Formula	Symmetry	Method	Result
rhombohedral FrBiSe2	R-3m, rhombohedral	r2SCAN+rVV10	hole eff. mass (ab plane) 0.73 m_e; hole effective mass along [001] 1.6 m_e
orthorhombic MgVO3	Pnma, orthorhombic	r2SCAN+U	hole effective mass along [001] 2.9 m_e; a-axis hole effective mass 3.9 m_e; b-axis hole mass mh,b 8.5 m_e
monoclinic IrBrF2	C2/m, monoclinic	r2SCAN+rVV10	effective hole mass mh parallel to [10−1] 1.3 m_e; b-axis hole mass mh,b 17 m_e; mh* at 5° from [101] 22 m_e
monoclinic LiCm(CO3)2	C2/c, monoclinic	DFT (r2SCAN)	effective mass of holes at 9° to the a-axis 1.8 m_e; hole effective mass at 9° from the normal to the ab plane 3.0 m_e; b-axis hole mass mh,b 11 m_e
sibirskite (CaBO2(OH))	-	DFT (r2SCAN)	mh* at 23° from [101] 1.7 m_e; b-axis hole mass mh,b 4.3 m_e; mh* at 21° from [10−1] 31 m_e
VO2(IO3)	Cc	r2SCAN+rVV10	hole eff. mass (5° from bc-plane normal) 2.0 m_e; mh at 5° to [001] 2.9 m_e; b-axis hole mass mh,b 47 m_e
orthorhombic Tl4I3F	Immm, orthorhombic	r2SCAN+rVV10	b-axis hole mass mh,b 0.40 m_e; a-axis hole effective mass 0.45 m_e; hole effective mass along [001] 0.62 m_e
Cd5O4(OH)2	P-3m1	r2SCAN+rVV10	hole eff. mass (ab plane) 1.1 m_e; hole effective mass along [001] 30 m_e
monoclinic Na4SrGe2Se6	C2, monoclinic	r2SCAN+rVV10	mh at 6° to [001] 1.8 m_e; b-axis hole mass mh,b 5.6 m_e; hole eff. mass (6° from bc-plane normal) 9.0 m_e
monoclinic Ca4AsBr5	C2/m, monoclinic	r2SCAN+rVV10	b-axis hole mass mh,b 0.34 m_e; mh at 4° to [001] 5.5 m_e; hole eff. mass (4° from bc-plane normal) 24 m_e
α-HIO3	-	r2SCAN+rVV10	b-axis hole mass mh,b 2.1 m_e; a-axis hole effective mass 3.2 m_e; hole effective mass along [001] 5.9 m_e
monoclinic C2H2N4O12	P2_1/c, monoclinic	r2SCAN+rVV10	out-of-plane hole effective mass (⊥ ab) 4.0 m_e; b-axis hole mass mh,b 5.2 m_e; a-axis hole effective mass 11 m_e